Computed values

- Si2N2O (amorphous), reaction Si-N + HBr → Si-Br + H-N of one molecule with one Si-N bond, at one 1.76 Å bond picked as typical, with the attacked Si bonded to 1 O and 3 N, and the leaving N to 3 Si at angles of 134° and 139° to the bond: PBE0-D3(BJ) on r2SCAN+rVV10 geometries (remark: a learned potential made the glass) theoretical gap of the cell at Γ (before the molecule comes) 5.91 eV